Within MACE-MPA-0 (machine-learned potential), CsRbSnClI$_{5}$ [No. 44] (remark: doubtful: the cell and its end members may not have kept one structure) is found to have a Cs$_{2}$SnClI$_{5}$–Rb$_{2}$SnClI$_{5}$ mixing energy (I4mm endmembers as reference) of 0.207 meV/atom.